Simulation summary

crystal; symmetry; case; method; remark; ionization potential (IP) [eV]; lab value
ordered WSe1.5Te0.5; C2/m; atomically thin sheet, 2-layer slab; PBE; -; 5.05; -
In2TeSe; Pmn21; sheet, 2 layers; LDA; -; 5.45; -
4H-SiC; P63mc; (10-10) surface, 5.4 Å film, hydrogen-capped; HSE06; -; 5.75; -
gallium phosphate(100) surface; I-4; 7.4 Å slab; PBE0@PBE; -; 10.33; -
gallium arsenide(110) surface; -; 18.3 Å slab; PBE; -; 4.90; ionisation energy 5.4 eV (single crystal, (110) face, cleaved surface, photoelectric yield spectra)
GaAlO3(11-20) surface; R3c; 7.3 Å slab; HSE06@PBE; -; 8.38; -
CaTlScN2(11-20) surface; R3m; 6.8 Å slab; rev-vdW-DF2; -; 3.94; -
HfZrS2Se2; -; sheet; PBE; -; 5.87; -
palladium thiophosphate; P-3m1; atomically thin sheet, 3-layer slab; PBE+D3(BJ); -; 6.20; -
ordered Mg0.5Hg0.5S(11-20) surface; R3m; 6.2 Å slab; HSE06@PBE; -; 6.55; -
GeSi5(100) surface; Imm2; 3.9-Å-thick slab passivated with hydrogen; HSE06; -; 5.56; -
HfSn2S4Se2; -; atomically thin sheet; PBE; doubtful; 6.40; -
Na2ZnGeO4(010) surface; C2221; 7.7 Å slab; HSE06@PBE; -; 6.20; -
WSSe; P-3m1; atomically thin sheet, 4-layer slab; PBE; -; 4.36; -
MgZn2Se3(11-20) surface; P3m1; 8.1 Å slab; r²SCAN; -; 6.14; -
ordered Sc0.5Al0.5N(10-10) surface; R-3m; 5.3 Å slab; PBEsol; -; 4.55; -
bronze-phase titanium dioxide(100) surface; -; 11.6 Å slab; PBEsol; -; 6.09; TiO2 (anatase, I41/amd): ionisation energy 7.3 eV (valence band maximum relative to vacuum)
Ruddlesden-Popper barium orthoplumbate(001) surface; -; 13.4 Å slab; HSE06@PBE; -; 5.23; -
ordered In0.4Ga0.4Al0.2As(010) surface; Cm; 6.1 Å slab; HSE06@PBE; -; 5.39; -
silver thiophosphate(100) surface; Pmn21; 15.1 Å slab; PBE+D3(BJ); -; 5.56; -
Sb2SeTe2; -; atomically thin sheet; LAK; -; 4.84; -
diamond cubic Si; Fd-3m; (111) surface, 12.6 Å film, hydrogen-capped; PBEsol; -; 4.74; -
TiPBr; -; atomically thin sheet; LDA; doubtful; 5.54; -
zirconia(100) surface; Pca21; 8.0 Å slab; PBE; -; 7.13; -
V2MnCoSb2(11-20) surface; R3m; 8.3 Å slab; r²SCAN; doubtful; 4.34; -
CsI; Fm-3m; (110) surface, 8.1 Å film; SCAN; -; 5.22; CsI (Pm-3m): ionisation energy 6.45 eV (photoelectric threshold)
BiSb3TeSe5; -; atomically thin sheet; PBEsol; -; 5.45; -
YBiTe3; R3m; atomically thin sheet, number of layers: 1; PBE; doubtful; 6.00; -
TiGeO4(010) surface; Cmmm; 6.4 Å slab; PBE; -; 8.02; -
zinc blende aluminum phosphide(110) surface; F-43m; 7.8 Å slab; r²SCAN; -; 6.05; -
RbLi2H3(11-20) surface; P-3m1; 10.0 Å slab; PBE; doubtful: the cells may differ in a second way, such as a distortion that only some of them made, so their differences needn't come from the stated change; 2.85; -
MoSSe; P-3m1; atomically thin sheet, 5-layer slab; PBEsol; doubtful; 4.53; -